Computed values

According to r2SCAN meta-GGA, a (10$\bar{1}$1)-oriented Pt$_{3}$CuAg$_{2}$ surface in #164 (top layer Pt, then Cu) has a work function of 5.11 eV. At the r2SCAN meta-GGA level, the (110) surface of HfZr4C5 in I4/mmm (ending in HfZr4C5 over HfZr4C5) shows a work function of 4.07 eV. At the r2SCAN meta-GGA level, a (001)-oriented CaLaPtCu surface in #38 (top layer La, then Pt) shows a work function of 2.48 eV. According to r2SCAN meta-GGA, a (11$\bar{3}$)-oriented HfPdGe surface in #11 (top layer PdGe$_{3}$, then 2 Hf) has a work function of 4.47 eV. According to r2SCAN meta-GGA, a (101)-oriented Mn$_{3}$Al$_{5}$ surface in #139 (top layer Al, then Al and Mn) has a work function of 4.20 eV. At the r2SCAN meta-GGA level, a (11$\bar{2}$2)-oriented ZrRhSn surface in #190 (top layer Rh, then Sn) shows a work function of 4.46 eV. At the r2SCAN meta-GGA level, the (102) surface of Ba4SrSn5O15 in P4/mmm (ending in SrO over SnO2) shows a work function of 4.72 eV. According to r2SCAN meta-GGA, a (110)-oriented MgNi$_{2}$O$_{4}$ surface in #141 (top layer 2 O, then 2 Ni) has a work function of 5.95 eV. According to r2SCAN meta-GGA, a (101)-oriented Ho$_{6}$Ni$_{2}$Sn surface in #71 (top layer Sn, then HoNi) has a work function of 3.99 eV. According to r2SCAN meta-GGA, the (001) surface of Ca2Pt7AlP3 in I-4m2 (ending in P over 2 Pt) has a work function of 5.24 eV. According to r2SCAN meta-GGA, a (101)-oriented Nb$_{4}$VSi$_{3}$ surface in #140 (top layer Nb, then Si) has a work function of 4.02 eV. At the r2SCAN meta-GGA level, a (100)-oriented Sc$_{2}$Nb$_{3}$Si$_{4}$ surface in #62 (top layer Si, then 4 Sc) shows a work function of 3.38 eV. According to r2SCAN meta-GGA, the (001) surface of Sr3Al2Si2 in Immm (ending in Sr over Si) has a work function of 1.79 eV. According to r2SCAN meta-GGA, a (100)-oriented Sc$_{5}$SiTe$_{4}$ surface in #87 (top layer a half-occupied layer of ScTe, then Te) has a work function of 3.36 eV. At the r2SCAN meta-GGA level, a (100)-oriented Ag$_{4}$OF$_{2}$ surface in #12 (top layer a half-occupied layer of F, then 2 Ag) shows a work function of 7.04 eV. At the r2SCAN meta-GGA level, a (0001)-oriented Nb$_{10}$Si$_{7}$ surface in #162 (top layer a half-occupied layer of Nb$_{2}$Si, then 3 Si) shows a work function of 3.74 eV. At the r2SCAN meta-GGA level, a (100)-oriented MgPtAl surface in #62 (top layer Mg, then Al) shows a work function of 3.59 eV. According to r2SCAN meta-GGA, a (100)-oriented Ru$_{4}$Al$_{3}$B$_{2}$ surface in #123 (top layer Al, then 2 B) has a work function of 4.05 eV. At the r2SCAN meta-GGA level, a (100)-oriented Y$_{3}$GaC surface in #221 (top layer Y$_{2}$C, then YGa) shows a work function of 3.29 eV. At the r2SCAN meta-GGA level, the (001) surface of Zr3AsN in Cmcm (ending in half a plane of ZrAs over Zr) shows a work function of 3.78 eV. At the r2SCAN meta-GGA level, a (001)-oriented ScCu$_{2}$ surface in #139 (top layer Sc, then Cu) shows a work function of 3.28 eV. At the r2SCAN meta-GGA level, the (100) surface of Sc2Ir5SiB2 in P4/mbm (ending in Sc over Ir) shows a work function of 4.53 eV. According to r2SCAN meta-GGA, a (10$\bar{1}$0)-oriented Mg$_{2}$PtSi surface in #194 (top layer Mg$_{2}$Pt, then Mg$_{2}$Pt) has a work function of 3.64 eV. According to r2SCAN meta-GGA, a (10$\bar{1}$1)-oriented Ba$_{3}$Al$_{5}$ surface in #194 (top layer Ba, then Ba and Al) has a work function of 2.08 eV. According to r2SCAN meta-GGA, the (001) surface of Nb5MoSn2 in P-4m2 (ending in Nb2Sn over Mo) has a work function of 4.16 eV. According to r2SCAN meta-GGA, the (10-11) surface of Ir6Sn5B2 in P-62m (ending in Sn over Ir) has a work function of 4.63 eV. At the r2SCAN meta-GGA level, a (10$\bar{1}$2)-oriented MgIr$_{2}$ surface in #194 (top layer Mg, then 2 Ir, Mg and Ir) shows a work function of 4.53 eV. At the r2SCAN meta-GGA level, a (001)-oriented La$_{2}$Y$_{3}$Pd$_{2}$ surface in #12 (top layer a half-occupied layer of Y, then La) shows a work function of 2.99 eV. At the r2SCAN+rVV10 level, the (100) surface of GeTaS3 in Pnma (ending in Ge over S) shows a work function of 4.73 eV. At the r2SCAN+rVV10 level, a (100)-oriented Ba$_{2}$AgAu$_{4}$Sb$_{3}$ surface in #115 (top layer BaAgAu$_{2}$Sb, then BaAu$_{2}$Sb$_{2}$) shows a work function of 3.69 eV. According to r2SCAN meta-GGA, the (010) surface of Co3Ni8 in C2/m (ending in Co3Ni8 over Co3Ni8) has a work function of 4.79 eV. At the r2SCAN meta-GGA level, a (010)-oriented low-temperature Ru$_{2}$Ge$_{3}$ surface (top layer Ru, then RuGe$_{2}$) shows a work function of 4.56 eV.